DFT results

monoclinic ZrO2, Mg_Zr–N_O, charge +2, spin 1/2, on the O site with 3 Zr at a mean 2.09 Å, about C1 symmetry, nucleus: Zr with 7 O at 2.04 to 2.47 Å, 3.54 Å from the atom with the most spin; PBEsol on HSE06 geometries (remark: the isotropic part lacks core polarization); Zr-91 spin-dipolar hyperfine constant A_dip (A∥ = A_iso + 2A_dip) -1.12 MHz
ordered Hf0.5Zr0.5O2 (Pc), Ta_Hf, polar orthorhombic phase, Hf and Zr in alternate (001) planes, charge 0, spin 1/2, about C1 symmetry, nucleus: Zr with 7 O at 2.04 to 2.26 Å, 3.46 Å from the atom with the most spin; r2SCAN on HSE06 geometries (remark: hardly checked against measurements for such a metal; the isotropic part lacks core polarization; in a test radical the isotropic part was over 25% off the all-electron value); Zr-91 spin-dipolar hyperfine constant A_dip (A∥ = A_iso + 2A_dip) -0.54 MHz